Cs3OCl (Pnma) by r²SCAN and r²SCAN+rVV10 => static dielectric constant κ 9